| Crystal | Symmetry | Method | Result | experiment |
|---|---|---|---|---|
| MnPO4 | C2/c | r2SCAN+U shifted to the HSE06 gap | refractive index n (λ → ∞) 1.91; ε_inf 3.64; index of refraction at 589 nm 1.99; long-wavelength birefringence 0.223; optical anisotropy Δn (589 nm) 0.250; direct absorption onset at α = 1 μm⁻¹ 2.76 eV | MnPO4 (purpurite, Pnma): refractive index 1.92 (single crystal, at 589 nm, greatest principal value), size of the birefringence 0.07 (at 589 nm) |
| LaH2I | R-3m, rhombohedral | r2SCAN+rVV10 shifted to the HSE06 gap | refractive index n (λ → ∞) 2.30; ε_inf 5.27; index of refraction at 589 nm 2.42; long-wavelength birefringence 0.027; optical anisotropy Δn (589 nm) 0.040; Abbe's number 13 | - |
| CoNa3K3Br8 | R-3m, rhombohedral | r2SCAN+U+rVV10 shifted to the HSE06 gap | refractive index n (λ → ∞) 1.67; ε_inf 2.79; index of refraction at 589 nm 1.70; long-wavelength birefringence 0.005; optical anisotropy Δn (589 nm) 0.005; Abbe's number 34 | - |
| CmCoH4 | Cmcm, orthorhombic | r2SCAN shifted to the HSE06 gap | refractive index n (λ → ∞) 3.06; ε_inf 9.34; index of refraction at 589 nm 3.63; long-wavelength birefringence 0.115; optical anisotropy Δn (589 nm) 0.101; direct absorption onset at α = 1 μm⁻¹ 1.71 eV | - |
| BaCaCuO3 | C2/m | r2SCAN shifted to the HSE06 gap | refractive index n (λ → ∞) 2.19; ε_inf 4.80; index of refraction at 589 nm 2.36; long-wavelength birefringence 0.636; optical anisotropy Δn (589 nm) 0.949; direct absorption onset at α = 1 μm⁻¹ 3.27 eV | - |
| MnMg4Se5 | C2/m, monoclinic | r2SCAN shifted to the HSE06 gap | refractive index n (λ → ∞) 2.48; ε_inf 6.15; index of refraction at 589 nm 2.62; long-wavelength birefringence 0.002; optical anisotropy Δn (589 nm) 0.004; direct absorption onset at α = 1 μm⁻¹ 3.12 eV | - |
| NpNa2Cs2S4 | C2/m, monoclinic | r2SCAN+rVV10 shifted to the HSE06 gap | refractive index n (λ → ∞) 2.05; ε_inf 4.19; index of refraction at 589 nm 2.14; long-wavelength birefringence 0.092; optical anisotropy Δn (589 nm) 0.119; Abbe's number 14 | - |
| U2TlK3Te6 | C2/m, monoclinic | r2SCAN+rVV10 shifted to the HSE06 gap | refractive index n (λ → ∞) 2.68; ε_inf 7.17; index of refraction at 589 nm 2.95; long-wavelength birefringence 0.479; optical anisotropy Δn (589 nm) 0.479; direct absorption onset at α = 1 μm⁻¹ 1.26 eV | - |
| CoTe6O13 | P-1, triclinic | r2SCAN+U shifted to the HSE06 gap | refractive index n (λ → ∞) 2.20; ε_inf 4.86; index of refraction at 589 nm 2.29; long-wavelength birefringence 0.080; optical anisotropy Δn (589 nm) 0.099; Abbe's number 20 | - |
| Cs2CdO2 | C2/m | r2SCAN+rVV10 shifted to the HSE06 gap | refractive index n (λ → ∞) 1.87; ε_inf 3.50; index of refraction at 589 nm 1.94; long-wavelength birefringence 0.224; optical anisotropy Δn (589 nm) 0.274; Abbe's number 16 | - |
| BaSrMnWO6 | F-43m | r2SCAN+U shifted to the HSE06 gap | refractive index n (λ → ∞) 2.11; ε_inf 4.47; index of refraction at 589 nm 2.18; Abbe's number 22; direct absorption onset at α = 1 μm⁻¹ 3.22 eV; computed energy difference ΔE (absorption onset minus band gap) 0.19 eV | - |
| TaKFr2Te4 | I-42m, tetragonal | r2SCAN+rVV10 shifted to the HSE06 gap | refractive index n (λ → ∞) 2.29; ε_inf 5.24; index of refraction at 589 nm 2.72; long-wavelength birefringence 0.017; optical anisotropy Δn (589 nm) 0.166; direct absorption onset at α = 1 μm⁻¹ 2.13 eV | - |